First-principles data

Within r2SCAN meta-GGA, interstitial F in amorphous In-Ga-Zn oxide (In:Ga:Zn = 4:2:3) (charge -1, as a fluoride ion, with F bonded to Ga at 2.14 Å, In at 2.16 Å) (remark: a learned potential made the glass) is found to have a maximum harmonic wavenumber ν̃_max of the defect atoms, host held fixed of 355 1/cm and an atoms-in-molecules (AIM) charge on that fluorine atom of -0.81 e.